We ran r2SCAN on Rh4IrPt5 (P-1) and found that its minimum rhodium–platinum bond distance d_min is 2.70 Å, its closest Rh–Rh contact distance is 2.70 Å, its minimum iridium–platinum bond distance d_min is 2.71 Å and its closest Pt–Pt contact distance is 2.73 Å. We ran r2SCAN on Sc3Ir4Al (Pmmm, No. 47) and found that its minimum iridium–aluminum bond distance d_min is 2.65 Å and its minimum scandium–iridium bond distance d_min is 2.69 Å. We ran r2SCAN on RhTi3Se6 (R-3) and found that its minimum rhodium–selenium bond distance d_min is 2.54 Å and its minimum titanium–selenium bond distance d_min is 2.56 Å. We ran r2SCAN on Y2CuGe2 (C2/m, No. 12) and found that its minimum copper–germanium bond distance d_min is 2.45 Å and its minimum yttrium–germanium bond distance d_min is 2.94 Å. When Ba2Ni2Ge2N (C2/m, No. 12) is calculated with r2SCAN, the minimum nickel–nitrogen bond distance d_min is 1.75 Å, the minimum nickel–germanium bond distance d_min is 2.38 Å and the minimum barium–nitrogen bond distance d_min is 2.85 Å. When Hf4CuSi (P4/mcc, No. 124) is calculated with r2SCAN, the closest Cu–Cu contact distance is 2.59 Å, the closest Si–Si contact distance is 2.59 Å and the minimum hafnium–copper bond distance d_min is 2.79 Å. When Ti2CoRh (P4/mmm, No. 123) is calculated with r2SCAN, the minimum titanium–cobalt bond distance d_min is 2.64 Å and the minimum titanium–rhodium bond distance d_min is 2.64 Å. When Mg3IrBi (Pmma, No. 51) is calculated with r2SCAN, the minimum magnesium–iridium bond distance d_min is 2.67 Å and the closest Bi–Bi contact distance is 3.10 Å. When Fr2Zn3S4 (Ibam) is calculated with r2SCAN+rVV10, the minimum zinc–sulfur bond distance d_min is 2.32 Å and the minimum francium–sulfur bond distance d_min is 3.58 Å. When Ti4InSiN2 (P-6m2, No. 187) is calculated with r2SCAN, the minimum titanium–nitrogen bond distance d_min is 2.07 Å, the minimum titanium–silicon bond distance d_min is 2.65 Å and the minimum titanium–indium bond distance d_min is 2.97 Å. When Sm3AlC (Pm-3m, No. 221) is calculated with r2SCAN, the minimum samarium–carbon bond distance d_min is 2.51 Å and the minimum samarium–aluminum bond distance d_min is 3.54 Å. We ran r2SCAN+rVV10 on Cs2NaHoI6 (I4/m, No. 87) and found that its minimum holmium–iodine bond distance d_min is 2.98 Å, its minimum sodium–iodine bond distance d_min is 3.08 Å and its minimum cesium–iodine bond distance d_min is 3.89 Å. When Cs2RbCrH6 (Fm-3m, No. 225) is calculated with r2SCAN, the minimum chromium–hydrogen bond distance d_min is 1.76 Å, the minimum rubidium–hydrogen bond distance d_min is 2.77 Å and the minimum cesium–hydrogen bond distance d_min is 3.24 Å. We ran r2SCAN on Rh4CuZn3 (I4/mmm, No. 139) and found that its minimum rhodium–copper bond distance d_min is 2.57 Å and its minimum rhodium–zinc bond distance d_min is 2.57 Å. When ZrPd8Al2 (C2/m, No. 12) is calculated with r2SCAN, the minimum palladium–aluminum bond distance d_min is 2.50 Å and the minimum zirconium–palladium bond distance d_min is 2.67 Å. We ran r2SCAN on YbSnF6 (R-3, No. 148) and found that its minimum tin–fluorine bond distance d_min is 2.02 Å and its minimum ytterbium–fluorine bond distance d_min is 2.24 Å. We ran r2SCAN+rVV10 on TlAgPuCl5 (C2/c, No. 15) and found that its minimum silver–chlorine bond distance d_min is 2.56 Å, its minimum plutonium–chlorine bond distance d_min is 2.69 Å and its minimum thallium–chlorine bond distance d_min is 3.10 Å. We ran r2SCAN on MgNb5Rh6 (P2/m, No. 10) and found that its minimum magnesium–rhodium bond distance d_min is 2.67 Å and its minimum niobium–rhodium bond distance d_min is 2.67 Å. We ran r2SCAN+rVV10 on Au3Sn2Te2 (C2/m, No. 12) and found that its minimum gold–tin bond distance d_min is 2.73 Å and its minimum gold–tellurium bond distance d_min is 2.84 Å. We ran r2SCAN on LaYGa2 (Fm-3m, No. 225) and found that its minimum lanthanum–gallium bond distance d_min is 3.18 Å and its minimum yttrium–gallium bond distance d_min is 3.18 Å. When KTlSiS3 (C2/m) is calculated with r2SCAN+rVV10, the minimum silicon–sulfur bond distance d_min is 2.08 Å, the minimum thallium–sulfur bond distance d_min is 2.96 Å and the minimum potassium–sulfur bond distance d_min is 3.22 Å. When M-antimony(III) oxyfluoride is calculated with r2SCAN+rVV10, the minimum antimony–fluorine bond distance d_min is 1.97 Å and the minimum antimony–oxygen bond distance d_min is 2.00 Å. When La2Ni4GaSn3 (P-4m2, No. 115) is calculated with r2SCAN, the minimum nickel–gallium bond distance d_min is 2.53 Å, the minimum nickel–tin bond distance d_min is 2.53 Å and the minimum lanthanum–nickel bond distance d_min is 3.34 Å. When Sr2MnRuO6 (I4/m, No. 87) is calculated with r2SCAN+U, the minimum manganese–oxygen bond distance d_min is 1.91 Å, the minimum ruthenium–oxygen bond distance d_min is 1.95 Å and the minimum strontium–oxygen bond distance d_min is 2.60 Å.